Crystal; Space group; System; Functional; Remark; Surface energy [J/m2]; observed
trigonal Li2 N2 Sn1; #164; (112̄0) facet, slab thickness = 8.1 Å; DFT (PBEsol); -; 1.56; -
B2 HfCo; -; (110) facet, slab thickness = 8.9 Å; PW91; doubtful: it includes the strain energy of another functional's geometry; 1.82; -
stishovite (SiO2); P42/mnm; (100) surface, 10.6 Å film; LDA (VWN); doubtful: it includes the strain energy of another functional's geometry; 1.61; SiO2 (amorphous): mean surface energy 0.259 J/m² (296 K, surface enthalpy, dried precipitated silica gel, heat of solution calorimetry)
layered lithium cobalt oxide; #166; (112̄0) facet, slab thickness = 5.7 Å; CHGNet 0.3.0+D3(BJ) (machine-learned potential); -; 1.28; -
tetragonal Al4 Cu1 Rh1; #97; (100) facet, slab thickness = 12.0 Å; DFT (PBEsol); -; 1.74; -
monoclinic Ca1 Co4 Si4 Zr1; #12; (010) facet, slab thickness = 3.8 Å; DFT (PBEsol); -; 2.26; -
rhombohedral Pb1 S1 Se1 Sn1; #160; (112̄0) facet, slab thickness = 8.5 Å; DFT (PBE); -; 0.17; -
monoclinic ordered Ga₀.₈Al₀.₂As₀.₈Sb₀.₂; #8; (010) facet, slab thickness = 6.1 Å; PET-OMAD-S (machine-learned potential); -; 0.64; -
C1b NiMnSb; -; (110) facet, slab thickness = 10.4 Å; DFT (PBE); -; 1.20; -
monoclinic barium tellurite; #11; (001) facet, slab thickness = 20.3 Å; MACE-MPA-0 (machine-learned potential); -; 0.20; -
cubic indium nitride; #216; (110) facet, slab thickness = 10.7 Å; PBE+D4; doubtful: it includes the strain energy of another functional's geometry; 1.57; -
monoclinic N2 O1 Ti2; #9; (010) facet, slab thickness = 7.7 Å; DFT (PBEsol); -; 1.31; -
ReFe3; P63/mmc; (10-10) surface, 8.7 Å film; PET-OMat-S (machine-learned potential); -; 3.07; -
W3Mo2; I4/mmm; (110) surface, 4.4 Å film; EAM (force field); -; 2.40; -
L10 MnGa; #123; (110) facet, slab thickness = 15.1 Å; DFT (LDA); doubtful: it includes the strain energy of another functional's geometry; 1.81; -
orthorhombic Ge2 Ni1 Pd1; #31; (100) facet, slab thickness = 5.2 Å; MACE-MPA-0 (machine-learned potential); -; 1.15; -